## monoclinic ZrO2 [P21/c], Ir on Zr's site, charge +2, spin 3/2, about C1 symmetry, nucleus: Zr with 7 O at 2.04 to 2.25 Å, 3.23 Å from the atom with the most spin
DD-PBE0 on HSE06 geometries results
remark: hardly checked against measurements for such a metal; the isotropic part is numerically unsure by about 3 MHz; the isotropic part lacks core polarization
⁹¹Zr isotropic hyperfine coupling constant: -5.84 MHz